compound	space group	functional	remark	result
ErPO4 (erbium orthophosphate)	#141	r2SCAN with HSE06 band edges	-	p-type Fermi-level pinning energy relative to the valence band maximum 0.68 eV; n-type Fermi-level limit below the conduction band edge 1.98 eV
Zr3Ca2O8	#12	r2SCAN with HSE06 band edges	only lower bounds	p-type Fermi-level pinning energy relative to the valence band maximum 1.81 eV; n-type Fermi-level limit below the conduction band edge 0.07 eV
orthorhombic trizirconium tetranitride	-	r2SCAN with HSE06 band edges	-	p-type Fermi-level pinning energy relative to the valence band maximum 0.73 eV; n-type Fermi-level limit below the conduction band edge -0.24 eV
anorthite (CAS2)	#2	r2SCAN with HSE06 band edges	only lower bounds	p-type Fermi-level pinning energy relative to the valence band maximum 2.40 eV; n-type Fermi-level limit below the conduction band edge 1.00 eV
Ga5Bi3O12	#230	r2SCAN with HSE06 band edges	-	p-type Fermi-level pinning energy relative to the valence band maximum 0.83 eV; n-type Fermi-level limit below the conduction band edge 1.80 eV
CaSrNF	#160	r2SCAN with HSE06 band edges	-	p-type Fermi-level pinning energy relative to the valence band maximum 0.99 eV; n-type Fermi-level limit below the conduction band edge 0.81 eV
MgSnN2 (magnesium tin nitride)	#122	r2SCAN with HSE06 band edges	-	p-type Fermi-level pinning energy relative to the valence band maximum 1.29 eV; n-type Fermi-level limit below the conduction band edge -0.77 eV
NaBH4	P42/nmc	r2SCAN with HSE06 band edges	only lower bounds	p-type Fermi-level pinning energy relative to the valence band maximum 4.71 eV; n-type Fermi-level limit below the conduction band edge 1.44 eV
SnCdCu2Se3S	#8	r2SCAN with HSE06 band edges	-	p-type Fermi-level pinning energy relative to the valence band maximum 0.14 eV; n-type Fermi-level limit below the conduction band edge 0.03 eV
BaY2O4 (barium yttrium oxide)	#62	r2SCAN with HSE06 band edges	-	p-type Fermi-level pinning energy relative to the valence band maximum 0.70 eV; n-type Fermi-level limit below the conduction band edge 0.11 eV
wurtzite-stannite ZnAg2SiS4	-	r2SCAN with HSE06 band edges	-	p-type Fermi-level pinning energy relative to the valence band maximum 0.02 eV; n-type Fermi-level limit below the conduction band edge 1.31 eV
BiB2O4F	#145	r2SCAN with HSE06 band edges	-	p-type Fermi-level pinning energy relative to the valence band maximum 1.90 eV